Computed values

r2SCAN predicts that LaGa2Al (space group Amm2, orthorhombic) has a bulk modulus B0 of 68 GPa.